First-principles data

reaction Mo((CH3)3CN)2(N(CH3)2)2(g) + 12 O2(g) → Mo(s) + 12 CO2(g) + 15 H2(g) + 2 N2(g) / ωB97M-V with measured sublimation enthalpies (remark: this method missed its lab check) / reaction enthalpy at 298 K: -46.83 eV